Within DFT (PBEsol), cubic NbFeCo₄ intermetallic (F4̄3m, cubic) is found to have a magnetization M of 1.07 Bohr magnetons per atom.

trigonal Cr₂Co₂SiGe (P3̄m1, trigonal) (4 + 4 superlattice) was studied in DFT (PBEsol), where its formation energy from the elements equals -0.24 eV per atom.

tetragonal Ti₂TaVN₂ (titanium tantalum vanadium nitride) (P4mm, tetragonal) was studied in HLE17, where its DOS near E_F (about ±0.4 eV) equals 0.587 states/eV per atom.

Within LAK, monoclinic Fe₃Co₃Ni₂ intermetallic (P2/m, monoclinic) (1 + 1 superlattice) is found to have a DOS near E_F (about ±0.4 eV) of 0.680 states/eV per atom, a spin polarization ratio near the Fermi energy of -65.09 % and a maximum spin magnetic moment on a single atom of 2.918 Bohr magnetons.

Within WC, Au4CuIn (Cmmm) (remark: doubtful: it includes the strain energy of another functional's geometry) is found to have a formation energy from the elements of -0.06 eV per atom.

Within HSE06 hybrid DFT, Rb2CuAuC4 (P4/mmm) (2 + 2 superlattice) is found to have an optical absorption threshold at 10 per micron of 3.272 eV, a R at 589 nm of 11.31 %, a 589 nm refractive index of 2.014, an extinction coefficient κ (λ = 589 nm) of 0.000, a 193 nm refractive index of 1.252 and an extinction coefficient κ (λ = 193 nm) of 0.671.

Within r²SCAN+rVV10, trigonal MnSeS (P3m1, trigonal) (1 + 1 superlattice) is found to have a magnetization M of 1.00 Bohr magnetons per atom.

triclinic InHS (P1̄, triclinic) was studied in mBEEF, where its average electron effective mass equals 0.36 m₀.